Formula & Case & Method & Mean Co–O(sulfuryl) bond length [Å] & ⟨r(Co–OH2)⟩ [Å] & Number of H-bonds donated to outer-shell waters & Total number of HBs accepted from the outer solvating waters \\
\hline
aqueous [Co(HSO4)(H2O)5]²⁺ & octahedral, singlet, ligand bound by 1 sulfuryl O, protonated at sulfuryl O; ligand, in any protonation state: sulfate & B3LYP-D4/C-PCM with 12 explicit outer waters & 1.941 & 1.912 & 9 & 1 \\